Computed values

At the HSE06 level, Pt₁₆ZrBi intermetallic in C2/m shows a volume of 15.8 Å³ per atom.

At the MACE-MPA-0 (machine-learned potential) level, dysprosium platinum antimonide (DyPtSb) in I4̄m2 (+1% uniaxial strain along [001]) shows an energy relative to the unstrained cell of 0.890 meV/atom and a uniaxial stress, positive in tension of 1.190 GPa.